First-principles data

[harmonic transition-state theory on optB88-vdW//rev-vdW-DF2] NH3(ads) → NH2(ads) + H(ads) on Mo(110) at a C6H6 precoverage of 1.1 nm⁻², cell cross-section 1.75 nm^2 (remark: the same calculation in rev-vdW-DF2 missed its lab check on clean surfaces' barriers; any barrier to entering the layer is left out): log10(sr) at 300 °C, with sr the reactive sticking coefficient without blocking by the layer = -0.6
[harmonic transition-state theory on rev-vdW-DF2] CH3CH2OH(ads) → CH2CH2OH(ads) + H(ads) on Ru(0001) at a PhEt precoverage of 1.3 nm⁻², 1.59 nm² cell, PhEt: ethylbenzene (remark: this method missed its lab check on clean surfaces' barriers; any barrier to entering the layer is left out): log10(sr) at 300 °C, with sr the reactive sticking coefficient without blocking by the layer = -4.5